Calculated properties

Compound; Symmetry; Functional; Formation energy [eV/atom]
Cs4BeH6; Cm; r2SCAN+rVV10; -0.31
trigonal La14Co3Au6; P3m1; r²SCAN; -0.46
Ca2AuP; R-3m; r2SCAN+rVV10; -1.01
triclinic MnV5(PO4)6; P1; r2SCAN+U; -2.48
orthorhombic Ti5Nb2O14; Cmmm; r2SCAN+U; -3.18
Sc2Pd3Ga2; C2/m; r²SCAN; -0.81
tetragonal Zn(BH4)2; I4122; r²SCAN; -0.06
trigonal CaMg2SbAs; P3m1; r2SCAN+rVV10; -0.98
cubic TiNi4Pt; F-43m; r²SCAN; -0.40
tetragonal Ca2CoAgN; P4/mmm; r²SCAN; -0.52
Na2BiPaO6; R3; r²SCAN; -2.29
La2CoPtN; P4/mmm; r²SCAN; -0.99
tetragonal LaNiPO; P4/nmm; r²SCAN; -2.13
cubic ScRhPo; F-43m; r²SCAN; -0.94
orthorhombic Rb2NiVS4; Fddd; r2SCAN+rVV10; -1.20
NiRh5Ga6; C2/m; r²SCAN; -0.65